Relaxed structures from a DFT study of Bi on Mo's site at the 1/2⟨111⟩ 71° mixed dislocation in Mo (Im-3m)

They can include metastable forms and reference structures, such as a clean host or a free molecule. Learned potentials proposed many of the starting structures, and made any amorphous part.

The defect in the dipole's cell (BiMo608), relaxed in PBEsol with the first 420 atoms held:
609
Lattice="37.2058 0 -0.4518 1.2365 31.0146 0.4354 0 0 8.1315" pbc="T T T"
Mo 36.503 13.11 -0.17
Mo 28.993 4.07 -0.117
Mo 36.82 4.25 -0.085
Mo 21.181 4.267 -0.144
Mo 25.13 6.333 -0.12
Mo 32.86 6.316 -0.112
Mo 17.371 6.608 -0.111
Mo 28.992 8.49 -0.117
Mo 36.648 8.634 -0.127
Mo 21.357 8.67 -0.1
Mo 32.789 10.741 -0.128
Mo 25.204 10.775 -0.101
Mo 28.992 12.929 -0.115
Mo 21.506 13.174 -0.055
Mo 13.905 9.036 0.001
Mo 17.725 11.089 -0.047
Mo 14.124 13.567 0.037
Mo 17.855 15.637 0.018
Mo 10.41 11.468 0.111
Mo 10.399 15.875 0.106
Mo 6.924 9.01 0.228
Mo 6.688 13.537 0.182
Mo 2.95 15.581 0.2
Mo 3.434 6.584 0.337
Mo 3.089 11.046 0.273
Mo 3.693 2.279 0.429
Mo 7.634 4.643 0.438
Mo 38.205 30.953 0.424
Mo 7.77 0.3 0.521
Mo 15.705 0.194 0.643
Mo 11.747 2.535 0.604
Mo 19.779 2.158 0.719
Mo 15.888 4.507 0.737
Mo 11.963 6.821 0.708
Mo 35.222 15.301 0.719
Mo 35.569 2.031 0.842
Mo 31.592 4.093 0.797
Mo 23.794 4.17 0.767
Mo 27.705 6.286 0.785
Mo 35.445 6.386 0.794
Mo 19.969 6.503 0.786
Mo 31.546 8.502 0.784
Mo 23.896 8.584 0.795
Mo 16.336 8.886 0.841
Mo 27.727 10.72 0.792
Mo 35.31 10.815 0.764
Mo 20.198 10.967 0.831
Mo 31.505 12.939 0.774
Mo 23.987 13.062 0.827
Mo 16.582 13.432 0.902
Mo 20.321 15.509 0.894
Mo 5.072 28.987 0.946
Mo 9.275 9.206 1.041
Mo 12.848 11.391 0.952
Mo 9.16 13.642 1.036
Mo 12.898 15.846 0.98
Mo 16.654 17.957 0.961
Mo 9.136 18.08 1.014
Mo 5.331 20.204 1.024
Mo 12.914 20.298 0.997
Mo 16.745 22.435 0.993
Mo 9.094 22.517 1.004
Mo 5.196 24.632 0.994
Mo 12.935 24.733 1.003
Mo 16.847 26.849 1.021
Mo 9.049 26.926 0.991
Mo 12.955 29.146 1.013
Mo 5.542 11.198 1.137
Mo 5.418 15.718 1.07
Mo 1.664 17.777 1.082
Mo 6.079 6.699 1.244
Mo 1.978 8.735 1.219
Mo 1.771 13.242 1.159
Mo 2.253 4.361 1.279
Mo 2.436 0.066 1.365
Mo 6.379 2.417 1.367
Mo 10.411 0.344 1.469
Mo 10.405 4.759 1.465
Mo 18.37 0.067 1.57
Mo 14.434 2.425 1.569
Mo 37.691 15.438 1.589
Mo 26.396 4.1 1.68
Mo 34.199 4.157 1.712
Mo 18.549 4.379 1.656
Mo 30.28 6.28 1.691
Mo 22.553 6.41 1.687
Mo 14.726 6.717 1.691
Mo 26.442 8.519 1.693
Mo 34.1 8.553 1.686
Mo 18.83 8.77 1.719
Mo 30.258 10.707 1.687
Mo 22.694 10.862 1.719
Mo 26.483 12.975 1.71
Mo 34.012 13.005 1.66
Mo 15.277 11.234 1.798
Mo 19.039 13.299 1.776
Mo 19.135 17.845 1.843
Mo 11.562 9.219 1.891
Mo 11.65 13.653 1.893
Mo 7.902 15.827 1.942
Mo 15.384 15.757 1.855
Mo 11.649 18.09 1.903
Mo 15.437 20.244 1.889
Mo 7.852 20.278 1.916
Mo 3.993 22.384 1.915
Mo 11.648 22.529 1.905
Mo 7.78 24.703 1.9
Mo 15.511 24.686 1.909
Mo 3.821 26.769 1.873
Mo 11.648 26.949 1.905
Mo 7.714 29.086 1.871
Mo 15.577 29.082 1.937
Mo 7.973 11.368 1.982
Mo 4.231 13.387 2.03
Mo 4.138 17.908 1.959
Mo 0.83 6.478 2.149
Mo 4.482 8.855 2.097
Mo 0.609 10.919 2.105
Mo 1.02 2.149 2.216
Mo 4.919 4.491 2.198
Mo 8.834 6.815 2.218
Mo 5.109 0.192 2.293
Mo 9.07 2.532 2.331
Mo 13.05 0.301 2.416
Mo 17.114 2.289 2.507
Mo 13.177 4.653 2.495
Mo 36.503 13.11 2.54
Mo 28.993 4.07 2.593
Mo 36.82 4.25 2.625
Mo 21.181 4.267 2.567
Mo 25.13 6.333 2.59
Mo 32.86 6.316 2.599
Mo 17.371 6.608 2.6
Mo 28.992 8.49 2.594
Mo 36.648 8.634 2.584
Mo 21.357 8.67 2.61
Mo 32.789 10.741 2.583
Mo 25.204 10.775 2.61
Mo 28.992 12.929 2.596
Mo 13.905 9.036 2.712
Mo 17.725 11.089 2.663
Mo 21.506 13.174 2.656
Mo 14.124 13.567 2.748
Mo 17.855 15.637 2.729
Mo 2.414 28.87 2.735
Mo 10.41 11.467 2.822
Mo 10.399 15.875 2.816
Mo 6.629 18.014 2.839
Mo 14.158 18.044 2.789
Mo 2.826 20.1 2.846
Mo 17.947 20.157 2.78
Mo 10.383 20.311 2.812
Mo 6.541 22.465 2.813
Mo 14.199 22.5 2.805
Mo 2.604 24.541 2.802
Mo 10.36 24.739 2.807
Mo 6.441 26.862 2.786
Mo 14.244 26.919 2.819
Mo 10.339 29.147 2.796
Mo 6.924 9.01 2.939
Mo 6.688 13.537 2.893
Mo 2.95 15.581 2.911
Mo 18.212 28.98 2.86
Mo 3.434 6.584 3.047
Mo 3.089 11.046 2.983
Mo 3.693 2.279 3.139
Mo 7.634 4.643 3.148
Mo 38.205 30.953 3.135
Mo 7.77 0.3 3.232
Mo 11.747 2.535 3.315
Mo 15.705 0.194 3.353
Mo 19.779 2.158 3.43
Mo 15.888 4.507 3.448
Mo 11.963 6.821 3.419
Mo 35.222 15.301 3.429
Mo 31.592 4.093 3.508
Mo 23.794 4.17 3.477
Mo 27.705 6.286 3.495
Mo 35.445 6.386 3.505
Mo 19.969 6.503 3.497
Mo 31.546 8.502 3.495
Mo 23.896 8.584 3.505
Mo 27.727 10.72 3.502
Mo 35.31 10.815 3.475
Mo 20.198 10.967 3.542
Mo 31.505 12.939 3.485
Mo 23.987 13.062 3.537
Mo 35.569 2.031 3.553
Mo 16.336 8.886 3.552
Mo 16.582 13.432 3.612
Mo 20.321 15.509 3.605
Mo 12.848 11.391 3.662
Mo 9.16 13.642 3.746
Mo 12.898 15.846 3.691
Mo 16.654 17.957 3.672
Mo 9.136 18.08 3.725
Mo 5.331 20.204 3.735
Mo 12.914 20.298 3.707
Mo 16.745 22.435 3.704
Mo 9.094 22.517 3.714
Mo 5.196 24.632 3.704
Mo 12.935 24.733 3.714
Mo 16.847 26.849 3.732
Mo 9.049 26.926 3.701
Mo 5.072 28.987 3.657
Mo 12.955 29.146 3.724
Mo 9.274 9.205 3.752
Mo 5.542 11.198 3.848
Mo 5.418 15.718 3.78
Mo 1.664 17.777 3.792
Mo 1.978 8.735 3.929
Mo 1.771 13.242 3.869
Mo 2.253 4.361 3.99
Mo 6.079 6.699 3.954
Mo 2.436 0.066 4.075
Mo 6.379 2.417 4.078
Mo 10.411 0.344 4.179
Mo 10.405 4.759 4.176
Mo 18.37 0.067 4.28
Mo 14.434 2.425 4.279
Mo 37.691 15.438 4.299
Mo 26.396 4.1 4.39
Mo 34.199 4.157 4.423
Mo 18.549 4.379 4.367
Mo 30.28 6.28 4.402
Mo 22.553 6.41 4.398
Mo 14.726 6.717 4.402
Mo 26.442 8.519 4.404
Mo 34.1 8.553 4.396
Mo 18.83 8.77 4.429
Mo 30.258 10.707 4.397
Mo 22.694 10.862 4.429
Mo 26.483 12.975 4.42
Mo 34.012 13.005 4.37
Mo 15.277 11.234 4.509
Mo 19.039 13.299 4.487
Mo 11.562 9.219 4.602
Mo 11.65 13.653 4.603
Mo 15.384 15.757 4.565
Mo 19.135 17.845 4.553
Mo 11.649 18.09 4.613
Mo 15.437 20.244 4.6
Mo 7.852 20.278 4.627
Mo 3.993 22.384 4.626
Mo 11.648 22.529 4.616
Mo 7.78 24.703 4.61
Mo 15.511 24.686 4.619
Mo 3.821 26.769 4.584
Mo 11.648 26.949 4.616
Mo 7.714 29.086 4.581
Mo 15.577 29.082 4.647
Mo 7.973 11.368 4.693
Mo 4.231 13.387 4.741
Mo 7.902 15.827 4.653
Mo 4.138 17.908 4.669
Mo 4.482 8.855 4.808
Mo 0.609 10.919 4.816
Mo 1.02 2.149 4.926
Mo 4.919 4.491 4.909
Mo 0.83 6.478 4.86
Mo 8.834 6.815 4.928
Mo 5.109 0.192 5.004
Mo 9.07 2.532 5.041
Mo 13.05 0.301 5.126
Mo 17.114 2.289 5.218
Mo 13.177 4.653 5.205
Mo 28.993 4.07 5.304
Mo 36.82 4.25 5.336
Mo 21.181 4.267 5.277
Mo 25.13 6.333 5.301
Mo 32.86 6.316 5.309
Mo 17.371 6.608 5.31
Mo 28.992 8.49 5.304
Mo 36.648 8.634 5.294
Mo 21.357 8.67 5.321
Mo 32.788 10.741 5.293
Mo 25.204 10.775 5.32
Mo 28.992 12.929 5.307
Mo 36.503 13.11 5.251
Mo 13.905 9.036 5.422
Mo 17.725 11.089 5.374
Mo 21.506 13.174 5.366
Mo 17.855 15.637 5.439
Mo 2.414 28.87 5.445
Mo 10.41 11.467 5.532
Mo 14.124 13.567 5.459
Mo 10.399 15.875 5.527
Mo 14.158 18.044 5.5
Mo 17.947 20.157 5.49
Mo 10.383 20.311 5.522
Mo 6.541 22.465 5.524
Mo 14.199 22.5 5.516
Mo 2.604 24.541 5.512
Mo 10.36 24.739 5.518
Mo 6.441 26.862 5.497
Mo 14.244 26.919 5.529
Mo 10.339 29.147 5.507
Mo 6.924 9.01 5.649
Mo 6.688 13.537 5.603
Mo 2.95 15.581 5.621
Mo 6.629 18.014 5.55
Mo 2.826 20.1 5.556
Mo 18.212 28.98 5.57
Mo 3.089 11.046 5.694
Mo 3.693 2.279 5.85
Mo 3.434 6.584 5.758
Mo 38.205 30.953 5.845
Mo 7.77 0.3 5.942
Mo 7.634 4.642 5.859
Mo 11.747 2.535 6.025
Mo 15.705 0.194 6.064
Mo 19.779 2.158 6.14
Mo 11.963 6.821 6.129
Mo 35.222 15.301 6.14
Mo 31.592 4.093 6.218
Mo 23.794 4.17 6.188
Mo 15.888 4.507 6.158
Mo 27.705 6.286 6.206
Mo 35.445 6.386 6.215
Mo 19.969 6.503 6.207
Mo 31.546 8.502 6.205
Mo 23.896 8.584 6.216
Mo 27.727 10.72 6.213
Mo 35.31 10.815 6.185
Mo 31.505 12.939 6.195
Mo 23.987 13.062 6.248
Mo 35.569 2.031 6.263
Mo 16.336 8.886 6.262
Mo 20.198 10.967 6.252
Mo 16.582 13.432 6.323
Mo 20.321 15.509 6.315
Mo 12.848 11.39 6.373
Mo 12.898 15.846 6.401
Mo 16.654 17.957 6.382
Mo 9.136 18.08 6.435
Mo 5.331 20.204 6.445
Mo 12.914 20.298 6.418
Mo 16.745 22.435 6.415
Mo 9.094 22.517 6.425
Mo 5.196 24.632 6.415
Mo 12.935 24.733 6.424
Mo 16.847 26.849 6.442
Mo 9.049 26.926 6.412
Mo 5.072 28.987 6.367
Mo 12.955 29.146 6.434
Mo 9.274 9.206 6.463
Mo 9.16 13.642 6.457
Mo 5.418 15.718 6.491
Mo 1.664 17.777 6.503
Mo 1.978 8.735 6.64
Mo 5.542 11.198 6.558
Mo 1.771 13.242 6.58
Mo 2.253 4.361 6.7
Mo 6.079 6.699 6.665
Mo 2.436 0.066 6.786
Mo 6.379 2.417 6.789
Mo 10.411 0.344 6.89
Mo 10.405 4.758 6.887
Mo 18.37 0.067 6.991
Mo 14.434 2.425 6.99
Mo 37.691 15.438 7.009
Mo 26.396 4.1 7.101
Mo 34.199 4.157 7.134
Mo 18.549 4.379 7.078
Mo 30.28 6.28 7.113
Mo 22.553 6.41 7.109
Mo 14.726 6.717 7.113
Mo 26.442 8.519 7.115
Mo 34.1 8.553 7.107
Mo 18.83 8.77 7.14
Mo 30.258 10.707 7.108
Mo 22.694 10.862 7.14
Mo 26.483 12.975 7.131
Mo 34.012 13.005 7.081
Mo 15.277 11.234 7.22
Mo 19.039 13.299 7.198
Mo 11.562 9.219 7.313
Mo 11.65 13.653 7.314
Mo 15.384 15.757 7.276
Mo 19.135 17.845 7.264
Mo 11.649 18.09 7.324
Mo 15.437 20.244 7.311
Mo 7.852 20.278 7.338
Mo 3.993 22.384 7.337
Mo 11.648 22.529 7.327
Mo 7.78 24.703 7.321
Mo 15.511 24.686 7.33
Mo 3.821 26.769 7.295
Mo 11.648 26.949 7.327
Mo 7.714 29.086 7.292
Mo 7.973 11.368 7.404
Mo 7.902 15.827 7.364
Mo 4.138 17.908 7.38
Mo 15.577 29.082 7.358
Mo 4.482 8.855 7.519
Mo 0.609 10.919 7.527
Mo 4.231 13.387 7.452
Mo 1.02 2.149 7.637
Mo 4.919 4.491 7.62
Mo 0.83 6.478 7.571
Mo 8.834 6.815 7.639
Mo 5.109 0.192 7.715
Mo 13.05 0.301 7.837
Mo 9.07 2.532 7.752
Mo 17.114 2.289 7.929
Mo 13.177 4.653 7.916
Mo 14.158 18.044 8.211
Mo 17.947 20.157 8.201
Mo 10.383 20.311 8.233
Mo 6.541 22.465 8.235
Mo 14.199 22.5 8.227
Mo 2.604 24.541 8.223
Mo 10.36 24.739 8.229
Mo 6.441 26.862 8.208
Mo 14.244 26.919 8.24
Mo 2.414 28.87 8.156
Mo 10.339 29.147 8.218
Mo 6.629 18.014 8.261
Mo 2.826 20.1 8.267
Mo 18.212 28.98 8.281
Mo 32.74 15.193 -0.155
Mo 25.064 1.936 -0.145
Mo 32.93 1.941 -0.079
Mo 25.254 15.254 -0.07
Mo 21.597 17.714 0.01
Mo 25.34 19.75 -0.02
Mo 21.795 22.246 0.071
Mo 25.863 24.273 0.101
Mo 22.092 26.639 0.138
Mo 26.211 28.591 0.229
Mo 22.273 30.951 0.222
Mo 30.379 26.378 0.299
Mo 30.235 30.68 0.329
Mo 34.283 28.621 0.429
Mo 34.607 24.323 0.537
Mo 35.094 19.824 0.646
Mo 31.48 17.378 0.747
Mo 31.355 21.811 0.723
Mo 27.684 1.875 0.779
Mo 27.743 15.164 0.805
Mo 27.777 19.595 0.82
Mo 24.052 17.574 0.884
Mo 24.27 22.112 0.944
Mo 20.435 20.049 0.957
Mo 1.459 22.282 1.02
Mo 20.67 24.517 1.003
Mo 1.191 26.66 0.961
Mo 24.748 26.506 1.062
Mo 20.862 28.861 1.072
Bi 28.935 24.183 1.164
Mo 28.906 28.494 1.204
Mo 24.938 30.822 1.153
Mo 32.88 30.733 1.274
Mo 33.066 26.409 1.366
Mo 36.959 28.748 1.362
Mo 37.55 19.972 1.513
Mo 33.713 22.012 1.54
Mo 37.219 24.435 1.451
Mo 22.428 2.039 1.641
Mo 33.95 17.488 1.602
Mo 30.302 1.877 1.706
Mo 30.243 15.141 1.68
Mo 26.51 17.435 1.745
Mo 30.221 19.542 1.673
Mo 22.782 15.375 1.767
Mo 22.9 19.918 1.833
Mo 26.668 21.92 1.78
Mo 19.278 22.35 1.89
Mo 23.251 24.405 1.912
Mo 19.459 26.754 1.934
Mo 23.529 28.727 1.998
Mo 27.426 26.41 2.076
Mo 27.594 30.714 2.091
Mo 31.605 28.516 2.188
Mo 35.539 30.836 2.209
Mo 31.971 24.203 2.321
Mo 35.745 26.538 2.303
Mo 36.159 22.164 2.395
Mo 36.408 17.633 2.468
Mo 32.659 19.659 2.509
Mo 25.065 1.936 2.565
Mo 32.928 1.939 2.631
Mo 32.739 15.194 2.555
Mo 25.255 15.254 2.64
Mo 28.99 17.355 2.6
Mo 29.03 21.761 2.608
Mo 21.597 17.715 2.721
Mo 25.35 19.773 2.692
Mo 21.795 22.245 2.783
Mo 25.884 24.284 2.829
Mo 18.087 24.61 2.813
Mo 22.09 26.64 2.849
Mo 26.204 28.597 2.943
Mo 22.271 30.953 2.931
Mo 30.235 30.679 3.041
Mo 30.298 26.291 3.084
Mo 34.28 28.622 3.143
Mo 34.587 24.327 3.251
Mo 35.092 19.826 3.356
Mo 31.341 21.834 3.438
Mo 27.684 1.874 3.49
Mo 27.743 15.165 3.516
Mo 31.481 17.377 3.458
Mo 27.782 19.599 3.54
Mo 24.05 17.573 3.594
Mo 20.436 20.05 3.668
Mo 24.273 22.117 3.664
Mo 1.458 22.281 3.731
Mo 20.665 24.517 3.716
Mo 1.19 26.66 3.671
Mo 24.747 26.504 3.777
Mo 20.864 28.861 3.783
Mo 28.681 24.216 3.949
Mo 28.91 28.484 3.916
Mo 24.935 30.826 3.865
Mo 32.881 30.734 3.986
Mo 33.051 26.407 4.084
Mo 36.959 28.746 4.073
Mo 37.549 19.973 4.224
Mo 37.22 24.435 4.161
Mo 33.951 17.488 4.312
Mo 33.703 22.017 4.251
Mo 30.301 1.88 4.415
Mo 22.431 2.035 4.351
Mo 30.243 15.142 4.39
Mo 30.221 19.549 4.376
Mo 22.783 15.376 4.477
Mo 26.507 17.433 4.452
Mo 22.903 19.919 4.541
Mo 26.697 21.958 4.489
Mo 19.277 22.349 4.6
Mo 23.265 24.407 4.616
Mo 19.458 26.754 4.644
Mo 23.529 28.73 4.707
Mo 27.456 26.378 4.755
Mo 27.592 30.714 4.802
Mo 31.586 28.495 4.889
Mo 35.543 30.837 4.918
Mo 31.894 24.204 5.016
Mo 35.743 26.536 5.011
Mo 36.159 22.165 5.105
Mo 36.408 17.633 5.178
Mo 32.655 19.665 5.219
Mo 25.066 1.937 5.277
Mo 32.927 1.937 5.343
Mo 32.739 15.194 5.266
Mo 28.992 17.352 5.31
Mo 29.04 21.752 5.307
Mo 25.254 15.252 5.351
Mo 21.596 17.714 5.432
Mo 25.348 19.763 5.402
Mo 21.794 22.249 5.494
Mo 25.898 24.288 5.538
Mo 18.087 24.61 5.524
Mo 22.092 26.636 5.561
Mo 22.27 30.951 5.644
Mo 26.217 28.58 5.661
Mo 30.284 26.265 5.76
Mo 30.237 30.678 5.751
Mo 34.282 28.623 5.852
Mo 34.593 24.323 5.962
Mo 35.092 19.825 6.066
Mo 27.686 1.873 6.2
Mo 27.742 15.165 6.226
Mo 31.483 17.375 6.168
Mo 27.774 19.593 6.242
Mo 31.339 21.836 6.157
Mo 24.05 17.571 6.303
Mo 20.436 20.05 6.377
Mo 24.277 22.114 6.363
Mo 1.459 22.28 6.441
Mo 20.664 24.517 6.425
Mo 1.191 26.66 6.382
Mo 28.675 24.164 6.468
Mo 24.75 26.511 6.482
Mo 20.862 28.86 6.493
Mo 28.904 28.486 6.62
Mo 24.939 30.821 6.573
Mo 32.884 30.738 6.69
Mo 33.06 26.399 6.778
Mo 36.959 28.747 6.782
Mo 37.549 19.973 6.933
Mo 37.221 24.435 6.87
Mo 33.951 17.487 7.022
Mo 33.712 22.012 6.958
Mo 30.302 1.879 7.128
Mo 22.429 2.038 7.063
Mo 30.243 15.141 7.101
Mo 30.22 19.542 7.086
Mo 22.782 15.376 7.189
Mo 26.511 17.431 7.163
Mo 26.677 21.937 7.189
Mo 22.9 19.917 7.252
Mo 19.278 22.35 7.311
Mo 23.272 24.409 7.332
Mo 19.458 26.754 7.356
Mo 23.53 28.727 7.418
Mo 27.471 26.345 7.453
Mo 27.594 30.714 7.512
Mo 31.607 28.518 7.598
Mo 35.542 30.837 7.631
Mo 31.943 24.199 7.72
Mo 35.746 26.539 7.722
Mo 36.162 22.163 7.815
Mo 36.408 17.634 7.888
Mo 32.656 19.666 7.931
Mo 28.99 17.354 8.021
Mo 29.018 21.729 8.002
Mo 18.086 24.611 8.235
